DFT results

Ga5AlN2As4 (space group P3m1, no. 156) | r2SCAN (remark: without LO-TO splitting) | top zone-centre optical mode 633 cm^-1
HfZrV2Ge2 (space group I4mm, no. 107) | PET-OMAD-S (machine-learned potential) (remark: without LO-TO splitting) | top zone-centre optical mode 287 cm^-1
Rb2Ga2SiGe (space group P-6m2, no. 187), +2% biaxial strain in the (0001) plane | r2SCAN (remark: without LO-TO splitting) | top zone-centre optical mode 329 cm^-1
HgF (space group I4/mmm), at 4 GPa | rVV10 (remark: without LO-TO splitting) | top zone-centre optical mode 311 cm^-1